Calculated properties

tetragonal Sr₂ZrTiO₆ (#87), +1.5% (100) biaxial strain by DFT (PBEsol) => unit cell dimension c 8.206 angstrom, crystallographic density Dx 5.241 g/cc, mean nearest-neighbour distance 2.110 angstrom, minimum first-shell coordination distance d_min of Zr 2.081 angstrom, longest Zr bond length in the first coordination shell 2.104 angstrom, ε⊥ (normal to the (100) plane) -1.098 %